First-principles data

Calculations on Pd2PtSn (P4/mmm) (under biaxial strain of -4.5% in the (001) plane) with r²SCAN yield a lowest zone-centre optic mode frequency (negative when imaginary) of 76.20 cm-1.